DFT results

[r²SCAN] wurtzite AlN (space group P63mc), Sc on Al's site next to a vacancy of N, charge +1, atom: Al with 3 N at 1.85 to 1.88 Å, 1.9 Å from the defect (remark: leaves out electrons in basins with no nucleus): ground-state partial charge on aluminum from Bader analysis = 1.89 e, change in Al Bader charge relative to the perfect crystal = -0.51 e